Crystal, Symmetry, System, Functional, Electron work function [eV]
BaZnBiAs, I4/mmm, (114) surface, r2SCAN+rVV10, 3.22
Pd2In, Pnma, (001) surface, r2SCAN, 4.40
Mn-Co-Ga compound MnCo2Ga3, "P4/mmm, #123", (111) surface plane, r2SCAN, 4.50
Rb3In2As2, Immm, (011) surface, r2SCAN+rVV10, 1.37
BiThTe (bismuth thorium telluride), "P4/nmm, #129", (001) surface plane, r2SCAN+rVV10, 3.76
Ca2SnGe2, P4/mbm, (301) surface, r2SCAN, 3.50
ordered In0.75Ga0.25Bi, "P-43m, #215", (100) surface plane, r2SCAN+rVV10, 4.23
Ta-Sn compound Ta2Sn, "I4/mmm, #139", (105) surface plane, r2SCAN+rVV10, 4.48